First-principles data

In$_{2}$AuPd (P$\bar{3}$m1, trigonal)
functional: r2SCAN meta-GGA
remark: metallic, and in good metals electrons carry most of the heat
electronic thermal conductivity from the Wiedemann–Franz law at room temperature: 83 W/m-K
K/μ: 7.32
longitudinal sound velocity v$_{L}$: 3.28 km s⁻¹
shear wave velocity: 1.12 km s⁻¹
average elastic wave velocity v$_{m}$: 1.27 km s⁻¹
Debye temperature: 136 K
minimum lattice thermal conductivity κ$_{min}$: 0.40 W/m-K